Computed values

PW6B95-D3(BJ)//ωB97X-D3(BJ) run on gas-phase ligand exchange between TaH₃Br₂ and AlH₃ to form TaH₄Br and AlH₂Br (remark: not checked against measurements) finished: reaction enthalpy at 298 K = 45.5 kJ/mol
CCSD(T)//ωB97X-D3(BJ) run on the gas-phase ligand exchange SiH2I2 + BCl3 → SiHClI2 + BHCl2 (remark: not checked against measurements) finished: reaction enthalpy at 298 K = -15.6 kJ/mol